Simulation summary

Formula, Space group, Theory, Result
monoclinic Li3Cr2NpS6, C2/m, r²SCAN, energy above hull 52 meV/atom; cohesive energy 4.27 eV/atom; density 4.35 g/cm³; formation energy with spin-orbit coupling -1.445 eV/atom
monoclinic CuPuCl4, C2/c, r2SCAN+rVV10, electron mass (along c) 4.8 m_e; electron mass (along b) 5.6 m_e
tetragonal Mg30TiVO32, P4/mmm, r2SCAN+U, magnetisation 0.019 T
tetragonal Nb2WCr, P4/mmm, r²SCAN, unscreened plasma energy of free electrons 6.23 eV; least unscreened plasma energy over polarisations 4.95 eV; lowest plasmon 22.41 eV; sunlight absorbed by an opaque piece 35 %; daylight through a 10 nm film 16 %; width of hyperbolic range 0.00 eV